Calculated properties

Within r2SCAN+rVV10, Ra2HfS4 [I4/mmm] is found to have a minimum hafnium–sulfur bond distance d_min of 2.48 Å and a minimum radium–sulfur bond distance d_min of 3.20 Å.
Zn2IrBr8 [C2/m] was studied in r2SCAN+rVV10, where its minimum iridium–bromine bond distance d_min equals 2.46 Å and its minimum zinc–bromine bond distance d_min equals 2.50 Å.
Br2 I4 Rb2 Tc1 [No. 139] was studied in r2SCAN+rVV10, where its minimum technetium–bromine bond distance d_min equals 2.51 Å, its minimum technetium–iodine bond distance d_min equals 2.74 Å and its minimum rubidium–iodine bond distance d_min equals 3.86 Å.
Within r²SCAN, Ta3Mn8Si [P3m1] is found to have a nearest-neighbour spacing d(Mn–Mn) of 2.36 Å, a minimum manganese–silicon bond distance d_min of 2.78 Å and a minimum tantalum–manganese bond distance d_min of 2.78 Å.
Within r2SCAN+rVV10, antifluorite Li₂Po is found to have a minimum lithium–polonium bond distance d_min of 2.89 Å.
MgTiIrPt [I-4m2] was studied in r²SCAN, where its minimum magnesium–iridium bond distance d_min equals 2.71 Å, its minimum magnesium–platinum bond distance d_min equals 2.71 Å and its minimum titanium–iridium bond distance d_min equals 2.71 Å.
Within r2SCAN+U, Rb2Pu(PO4)2 [P-3] is found to have a minimum phosphorus–oxygen bond distance d_min of 1.51 Å, a minimum plutonium–oxygen bond distance d_min of 2.24 Å and a minimum rubidium–oxygen bond distance d_min of 2.79 Å.
Within r²SCAN, Ni3 Pt5 [No. 123] is found to have a minimum nickel–platinum bond distance d_min of 2.60 Å.